formula & case & method & remark & soft-mode frequency along a [cm-1] & soft-mode frequency along b [cm-1] & soft-mode frequency along c [cm-1] & soft-mode share of the ionic permittivity along a & soft-mode share of the ionic permittivity along b & soft-mode share of the ionic permittivity along c \\
\hline
TiO$_{2}$ in the rutile structure with Ti partially replaced by Zn and Ta (1 and 2, respectively, in 8 formula units) & lowest arrangement found, stress-free, space group Imm2, the ideal rutile cell's axes a ≤ b & DFT-PBEsol & the same calculation in r2SCAN+rVV10 missed its lab check; functionals disagree on whether it's polar; the cell is polar, so this may be a frozen ferroelectric's response; undoped rutile TiO2 comes out much too soft & 47 & 47 & 76 & 0.33 & 0.33 & 0.45 \\
rutile TiO2 with 2 Al for Ti and 1 O vacancy in 16 formula units & lowest arrangement found, (110) film clamped to the lattice of MoO2, space group C2, the ideal rutile cell's axes a ≤ b & r²SCAN+rVV10 & this method missed its lab check; the rutile cell can't hold a distortion that may lower it; functionals disagree on whether it's polar; for one orientation of the dopants; r2SCAN+rVV10 missed a lab check of how strain shifts anatase's soft mode; undoped rutile TiO2 comes out much too soft & 41 & 41 & 22 & 0.63 & 0.63 & 0.86 \\
rutile cell of 8 TiO$_{2}$ formula units in which tin replaces 1 of the titanium atoms & (001) film at -2% biaxial strain, space group Immm, the ideal rutile cell's axes a ≤ b & r²SCAN+rVV10 & this method missed its lab check; functionals give different space groups; r2SCAN+rVV10 missed a lab check of how strain shifts anatase's soft mode; undoped rutile TiO2 comes out much too soft & 31 & 31 & 78 & 0.78 & 0.78 & 0.65 \\
layered Ruddlesden-Popper perovskite Ca$_{3}$Hf$_{2}$O$_{7}$ & (001) film at 0% biaxial strain, space group Cmc21, the ideal Ruddlesden-Popper cell's axes a ≤ b & DFT (LDA) & the same calculation in r2SCAN+rVV10 missed its lab check; r2SCAN+rVV10 missed a lab check of how strain shifts anatase's soft mode & 95 & 95 & 77 & 0.10 & 0.10 & 0.14 \\
rocksalt-structured MgO & (001) film clamped to the lattice of TiN, space group Fm-3m, pseudocubic axes a ≤ b & DFT-PBEsol & the same calculation in r2SCAN+rVV10 missed its lab check; functionals give different space groups; r2SCAN+rVV10 missed a lab check of how strain shifts anatase's soft mode & 396 & 396 & 387 & 1 & 1 & 1 \\
rs-MgO (16-f.u. supercell, 2 Mg replaced with Be) & one quasi-random cell, (001) film clamped to the lattice of TiN, space group P1, pseudocubic axes a ≤ b & r²SCAN+rVV10 & this method missed its lab check; r2SCAN+rVV10 missed a lab check of how strain shifts anatase's soft mode & 418 & 385 & 470 & 0.11 & 0.27 & 0.13 \\
CaTiO$_{3}$ (perovskite, 8 f.u.) with 1 Al-for-Ti and 1 Nb-for-Ti substitutions & lowest arrangement found, stress-free, space group P-1, pseudocubic axes a ≤ b ≤ c & DFT-PBEsol & the same calculation in r2SCAN+rVV10 missed its lab check & 51 & 60 & 51 & 0.26 & 0.62 & 0.72 \\
(100)-oriented TiO$_{2}$/GeO$_{2}$ superlattice in the rutile structure & 3 and 1 cation planes in turn, stress-free, space group P2/m, the ideal rutile cell's axes & DFT (LDA) & the same calculation in r2SCAN+rVV10 missed its lab check; undoped rutile TiO2 comes out much too soft & 191 & 191 & 98 & 0.10 & 0.38 & 0.20 \\
TiO$_{2}$ in its rutile form & (110) film clamped to the lattice of MoO2, space group Imma, the ideal rutile cell's axes a ≤ b & DFT (LDA) & the same calculation in r2SCAN+rVV10 missed its lab check; r2SCAN+rVV10 missed a lab check of how strain shifts anatase's soft mode; undoped rutile TiO2 comes out much too soft & 198 & 198 & 143 & 0.58 & 0.58 & 0.16 \\
anatase TiO2 & (112) film at -3% biaxial strain, space group C2/c, the ideal anatase cell's axes a ≤ b & DFT (LDA) & the same calculation in r2SCAN+rVV10 missed its lab check; r2SCAN+rVV10 missed a lab check of how strain shifts anatase's soft mode & 238 & 238 & 363 & 0.44 & 0.44 & 0.94 \\
anatase polymorph of TiO$_{2}$ with 1 O-site vacancy and substitution of 2 Ti by B per 16 formula units & lowest arrangement found, stress-free, space group P-1, the ideal anatase cell's axes a ≤ b & DFT-PBEsol & the same calculation in r2SCAN+rVV10 missed its lab check & 261 & 209 & 305 & 0.14 & 0.26 & 0.23 \\
rutile TiO2 with 2 Al for Ti and 1 O vacancy in 16 formula units & lowest arrangement found, (101) film clamped to the lattice of RuO2, space group P1, the ideal rutile cell's axes & DFT-PBEsol & the same calculation in r2SCAN+rVV10 missed its lab check; the rutile cell can't hold a distortion that may lower it; for one orientation of the dopants; the cell is polar, so this may be a frozen ferroelectric's response; r2SCAN+rVV10 missed a lab check of how strain shifts anatase's soft mode; undoped rutile TiO2 comes out much too soft & 79 & 79 & 43 & 0.42 & 0.33 & 0.91 \\
perovskite-phase SrTiO$_{3}$ with Ba occupying 3 of the Sr sites in 4 formula units & lowest arrangement found, stress-free, space group Pm, pseudocubic axes a ≤ b ≤ c & DFT-PBEsol & the same calculation in r2SCAN+rVV10 missed its lab check; a lower form of the perovskite cell exists; the cell is polar, so this may be a frozen ferroelectric's response; omits the quantum motion that keeps real SrTiO3 non-polar & 125 & 156 & 156 & 0.10 & 0.21 & 0.21 \\
perovskite LaScO3 & (110) film at -2% biaxial strain, space group Pnma, pseudocubic axes a ≤ b & DFT (LDA) & the same calculation in r2SCAN+rVV10 missed its lab check; r2SCAN+rVV10 missed a lab check of how strain shifts anatase's soft mode & 176 & 176 & 158 & 0.28 & 0.28 & 0.56 \\
anatase TiO2 with 1 Mg for Ti and 1 interstitial Mg in 16 formula units & lowest arrangement found, stress-free, space group Pmm2, the ideal anatase cell's axes a ≤ b & r²SCAN+rVV10 & this method missed its lab check; the cell is polar, so this may be a frozen ferroelectric's response & 64 & 176 & 345 & 0.20 & 0.13 & 0.63 \\
perovskite-phase BaZrO$_{3}$ & (001) film at -3% biaxial strain, space group I4/mcm, pseudocubic axes a ≤ b & DFT (LDA) & the same calculation in r2SCAN+rVV10 missed its lab check; r2SCAN+rVV10 missed a lab check of how strain shifts anatase's soft mode & 145 & 145 & 144 & 0.24 & 0.24 & 0.95 \\
rutile TiO2 with 4 Sn for Ti in 8 formula units & one quasi-random cell, stress-free, space group Cm, the ideal rutile cell's axes a ≤ b & DFT-PBEsol & the same calculation in r2SCAN+rVV10 missed its lab check; the cell is polar, so this may be a frozen ferroelectric's response; undoped rutile TiO2 comes out much too soft & 91 & 91 & 125 & 0.18 & 0.18 & 0.33 \\
rutile cell of 8 TiO$_{2}$ formula units in which silicon replaces 3 of the titanium atoms & one quasi-random cell, stress-free, space group P-1, the ideal rutile cell's axes a ≤ b & DFT-PBEsol & the same calculation in r2SCAN+rVV10 missed its lab check; functionals give different space groups; undoped rutile TiO2 comes out much too soft & 109 & 109 & 255 & 0.23 & 0.33 & 0.16 \\
rutile cell of 8 TiO$_{2}$ formula units in which tin replaces 5 of the titanium atoms & one quasi-random cell, stress-free, space group Imm2, the ideal rutile cell's axes a ≤ b & r²SCAN+rVV10 & this method missed its lab check; the cell is polar, so this may be a frozen ferroelectric's response; undoped rutile TiO2 comes out much too soft & 91 & 91 & 343 & 0.28 & 0.28 & 0.51 \\
layered Ruddlesden-Popper perovskite Ca$_{4}$Sn$_{3}$O$_{10}$ & stress-free, space group P21/c, the ideal Ruddlesden-Popper cell's axes a ≤ b & DFT-PBEsol & the same calculation in r2SCAN+rVV10 missed its lab check; the Ruddlesden-Popper cell can't hold tilts that may lower it & 294 & 294 & 152 & 0.15 & 0.15 & 0.15 \\
Ruddlesden-Popper Sr4Ti3O10 with 1 La for Sr and 1 Al for Ti in 2 formula units & lowest arrangement found, stress-free, space group C2, the ideal Ruddlesden-Popper cell's axes a ≤ b & DFT-PBEsol & the same calculation in r2SCAN+rVV10 missed its lab check; the soft mode is very sensitive to the pseudopotentials; its symmetry isn't settled & 22 & 22 & 189 & 0.68 & 0.12 & 0.19 \\
perovskite SrTiO3 with 1 Ce for Ti in 4 formula units & stress-free, space group P1, pseudocubic axes a ≤ b ≤ c & r²SCAN+rVV10 & this method missed its lab check; the cell is polar, so this may be a frozen ferroelectric's response; omits the quantum motion that keeps real SrTiO3 non-polar & 192 & 92 & 86 & 0.22 & 0.12 & 0.12 \\
anatase TiO2 with 1 Ca for Ti and 1 O vacancy in 12 formula units & lowest arrangement found, stress-free, space group Cm, the ideal anatase cell's axes a ≤ b & r²SCAN+rVV10 & this method missed its lab check & 162 & 89 & 315 & 0.12 & 0.10 & 0.13 \\
TiO$_{2}$ in its rutile form & (110) film strained 50% of the way to the lattice of IrO2, space group Cmm2, the ideal rutile cell's axes a ≤ b & DFT-PBEsol & the same calculation in r2SCAN+rVV10 missed its lab check; the cell is polar, so this may be a frozen ferroelectric's response; r2SCAN+rVV10 missed a lab check of how strain shifts anatase's soft mode; undoped rutile TiO2 comes out much too soft & 146 & 146 & 195 & 0.53 & 0.53 & 0.96 \\